Computed values

* trigonal VSiGe (P3₁12, trigonal): optB86b-vdW (remark: doubtful: it includes the strain energy of another functional's geometry) heat of formation -0.30 eV/atom
* In7GaAl2P8Sb2 (Pm): DFT-PBEsol volume per atom 25.5 Å³ per atom
* silver ferrite (AgFeO₂), (001) slab, ≈10-Å-thick layer with the outermost Ag substituted by Cu, indices in the ordered crystal's lattice basis: DFT-PBEsol mean nearest-neighbor separation 1.907 Å, thickness t measured between outermost atomic centres 8.114 Å, d_NN between a substituted site and the rest of the film 1.942 Å
* tetragonal Mg₂NiGa₈ (P4/mmm, tetragonal), neutral Mg-site vacancy, supercell of 33 atoms: DFT-HSE06 DOS within ~0.4 eV of E_F 0.304 states/eV per atom
* monoclinic Y₃In₃Se₅S (Cm, monoclinic): DFT-PBEsol bulk modulus B_0 40 GPa
* orthorhombic MgCd₃Se₂Te₂ (Amm2, orthorhombic), Bi on the Se site, 1 of 8 replaced: DFT-HSE06 computed largest energy gap near the Fermi level 0.420 eV, computed electronic gap between occupied and empty levels 0.205 eV, net spin magnetisation per cell 1 μ_B, maximum local spin moment 0.312 μ_B
* Nb₄W₃, (0001) slab, film thickness ~13 Å, {111}-oriented with respect to the parent cubic axes, V in place of the outermost W: vdW-DF-cx electron work function 4.12 eV
* monoclinic Sr₂ScBiO₆ (P2₁/c, monoclinic), Ti on the Sc site, 1 of 4 replaced: DFT-HSE06 computed largest energy gap near the Fermi level 2.417 eV, computed electronic gap between occupied and empty levels 0.000 eV
* tetragonal Zr₂PdH₂ (I4/mmm, tetragonal), (100) surface, 7.9 Å thick: DFT-r2SCAN specific surface energy 1.78 J/m²
* rhombohedral NaLa₂FeO₆ (R3̄, rhombohedral), Zr on the La site, 1 of 6 replaced: DFT-r2SCAN net spin magnetisation per cell 8 μ_B
* trigonal dititanium carbide (Ti₂C) (P3̄m1, trigonal), (101̄0) surface, 10.5 Å thick: DFT-r2SCAN DOS within ~0.2 eV of E_F 1.004 states/eV per atom
* ZrVI6 (P-31m), Se substituting for I, 1 in 18: r²SCAN+D3(BJ) (remark: not the ground state) substitutional energy 0.94 eV
* tetragonal barium thioaluminate (BaAl₂S₄) (P4/nbm, tetragonal), neutral Al-site vacancy (site 1 of 2), 28-atom host supercell, chemical potentials taken from the elemental phases: DFT-r2SCAN energy of formation 6.18 eV
* orthorhombic Mg₂Y₃Au₃Zn (Amm2, orthorhombic), (010) surface, 13.0 Å thick: DFT-HSE06 electron work function 3.36 eV
* Rh6CoPt2, (100) film, about 11 Å thick (on the ordered crystal's own axes): DFT-r2SCAN net spin moment 0.70 μB/atom
* tetragonal RbAuC₂ (P4/mmm, tetragonal), neutral Cu in an interstitial position, 32-atom host supercell, chemical potentials taken from the elemental phases: OFR2 (remark: doubtful: it includes the strain energy of another functional's geometry) energy of formation 1.45 eV
* MgZn3S3Se (P3m1), (11-20) surface, 5.8 Å film: DFT-HSE06 EA 3.02 eV
* monoclinic Ga₅Al₃N₆P₂ (Cm, monoclinic), Mg on the Al site (site 3 of 3), 1 of 6 replaced: PET-OMat-S (machine-learned potential) substitutional energy 1.09 eV
* orthorhombic VW₃N₄ (Pmm2, orthorhombic): DFT-r2SCAN DOS within ~0.4 eV of E_F 0.508 states/eV per atom
* monoclinic CsRbAgSb (P2₁/m, monoclinic): DFT-HSE06 computed largest energy gap near the Fermi level 1.692 eV, computed electronic gap between occupied and empty levels 1.692 eV
* Mo4S2Se5Te (Pm), neutral Se-on-S antisite (site 2 of 2), 24-atom cell, from the pure elements: PET-OMat-S+D3(BJ) (machine-learned potential) energy of formation 0.46 eV
* monoclinic MgV₂Cl₆ (C2/m, monoclinic), two-dimensional (2D) nanosheet, 2-layer: HSE12 (remark: not the ground state) net spin moment 0.67 μB/atom
* rutile molybdenum dioxide (P4₂/mnm, tetragonal), (101) surface, 7.8 Å thick: PET-OMat-S (machine-learned potential) specific surface energy 1.40 J/m²
* Al4PAs2Sb (Amm2): DFT-r2SCAN computed largest energy gap near the Fermi level 1.072 eV, computed electronic gap between occupied and empty levels 1.072 eV
* MoRu2Ni (Imm2), (100) surface, 8.1 Å film: DFT-HSE06 DOS within ~0.2 eV of E_F 0.720 states/eV per atom
* tetragonal ScAl₂Si (I4̄m2, tetragonal), (100) surface, 9.7 Å thick: DFT-HSE06 DOS within ~0.2 eV of E_F 0.365 states/eV per atom
* orthorhombic Pd₃Bi (Pmma, orthorhombic), neutral Pd-site vacancy (site 3 of 4), 32-atom host supercell, Bi-rich regime: DFT-HSE06 (remark: doubtful: it includes the strain energy of another functional's geometry) energy of formation 0.37 eV
* stannite copper cadmium germanium selenide, Rh on the Ge site, 1 of 4 replaced: r²SCAN+SOC substitutional energy 1.15 eV
* trigonal HfMoAs (P31m, trigonal), neutral Mo-site vacancy, 27-atom host supercell, chemical potentials taken from the elemental phases: WC (remark: doubtful: it includes the strain energy of another functional's geometry) energy of formation 0.92 eV
* tetragonal Ni₂CuIn (I4̄m2, tetragonal), (100) surface, 3.7 Å thick: DFT-r2SCAN DOS within ~0.2 eV of E_F 0.974 states/eV per atom
* LaAuZn2Si (Imm2), (100) surface, 12.7 Å film: SevenNet-0 (machine-learned potential) specific surface energy 0.82 J/m²
* orthorhombic Ca₃SiO (Imma, orthorhombic): PBEsol+D3 heat of formation -1.70 eV/atom